{"compound": "HfPdP", "space_group": "P-62m", "system": "on the lattice of HfPdAs", "method": "r2SCAN", "calculated bandgap energy [eV]": 0.00}